Computed values

* α-dibismuth triselenide, cobalt dopant on a bismuth site (Co_Bi): r2SCAN+rVV10 distance from the Co atom to its nearest neighbour, Se (charge -1) 2.44 Å, displacement of the Co atom from the lattice site (charge -1) 0.39 Å